Computed values

V_O with 2 added H near the a-HfO2/a-SiO2 interface (2.7 Å into the a-HfO2 from interface 1) was studied in HSE06 (remark: one site in one model; a metastable level; this method missed its lab check), where its +1/0 CTL referenced to the VBM of amorphous HfO2 equals 2.72 eV.